Computed values

AuAlGa (F-43m, #216), (1 1 0)-oriented surface, slab thickness = 6.4 Å by WC -> density of states within about 0.2 eV of the Fermi level 0.376 states/eV per atom
Ge₇C (Cm, #8), (0 1 0)-oriented surface, slab thickness = 5.7 Å by PBEsol -> density of states within about 0.2 eV of the Fermi level 0.291 states/eV per atom
LaFeSi (P4/nmm), (100) surface, 8.1 Å film by PBE (remark: doubtful) -> density of states within about 0.2 eV of the Fermi level 1.196 states/eV per atom
TiVSi4 (P21/m), (010) surface, 7.1 Å film by LDA -> density of states within about 0.2 eV of the Fermi level 0.547 states/eV per atom
Ti₂WSi₆, thin film exposing the (100) face, thickness ≈ 8 Å, indexed as {001} in the underlying tetragonal cell, Ge substituted for the outermost Si by PBE -> density of states within about 0.2 eV of the Fermi level 0.540 states/eV per atom
LiIr (P-6m2, #187), (11-20)-oriented surface, slab thickness = 4.0 Å by PBEsol -> density of states within about 0.2 eV of the Fermi level 1.137 states/eV per atom
rhombohedral Bi, (0001)-oriented surface, slab thickness = 11.5 Å by PBEsol (remark: doubtful) -> density of states within about 0.2 eV of the Fermi level 0.098 states/eV per atom
Li₃Al₂ (R-3m, #166), (0001)-oriented surface, slab thickness = 9.4 Å by PBE+D3(BJ) -> density of states within about 0.2 eV of the Fermi level 0.447 states/eV per atom
Pd3Ag (I4/mmm), (100) surface, 3.9 Å film by r2SCAN -> density of states within about 0.2 eV of the Fermi level 1.272 states/eV per atom
TaW, thin film exposing the (100) face, about 8 Å thick, with vanadium in place of the outermost tantalum by PBEsol -> density of states within about 0.2 eV of the Fermi level 1.196 states/eV per atom, spin polarisation near the Fermi level 23.00 %, largest spin moment on one atom 1.163 μB
WC-type NbN, (11-20)-oriented surface, slab thickness = 10.3 Å by r2SCAN -> density of states within about 0.2 eV of the Fermi level 0.445 states/eV per atom
δ1-MoN by PBE -> density of states within about 0.2 eV of the Fermi level 0.556 states/eV per atom, mean Fermi velocity 6.167 10⁵ m/s
Cu₃Ga (P6₃/mmc, #194), (0001)-oriented surface, slab thickness = 6.4 Å by revPBE+D3(BJ) -> density of states within about 0.2 eV of the Fermi level 0.433 states/eV per atom
bcc In, (1 1 0)-oriented surface, slab thickness = 15.8 Å by PBE -> density of states within about 0.2 eV of the Fermi level 0.517 states/eV per atom
cubic ZrN, (1 1 0)-oriented surface, slab thickness = 6.4 Å by WC -> density of states within about 0.2 eV of the Fermi level 0.461 states/eV per atom
TiHfCN (P4/mmm, #123), (1 1 0)-oriented surface, slab thickness = 4.5 Å by PBE -> density of states within about 0.2 eV of the Fermi level 0.333 states/eV per atom